formula, symmetry, case, method, remark, result
C, Fd-3m, "S on C's site next to a vacancy of C, charge -1, spin 1/2, about D3d symmetry", DD-PBE0 on HSE06 geometries, -, net spin on all the C atoms 0.83 electrons; net spin on all the S atoms 0.17 electrons
4H-SiC, P63mc, "Ga on Si's site next to O on C's site, 4H polytype, charge 0, spin 1/2, on the hexagonal site of Si and the quasi-cubic site of C, about C1 symmetry", r2SCAN on HSE06 geometries, -, net spin on all the C atoms 0.19 electrons; net spin on all the Ga atoms 0.03 electrons; net spin on all the O atoms 0.10 electrons; net spin on all the Si atoms 0.68 electrons
monoclinic hafnium dioxide, P2_1/c, "C-on-O substitution next to a Si-on-Hf substitution, -1 charge state, spin-1/2, at the O site with 4 Hf neighbors at an average distance of 2.20 Å, near-C1 symmetry", DD-PBE0 on HSE06 geometries, this charge is never the stable one, net spin on all the C atoms 0.71 electrons; net spin on all the Hf atoms 0.10 electrons; net spin on all the O atoms 0.18 electrons; net spin on all the Si atoms 0.00 electrons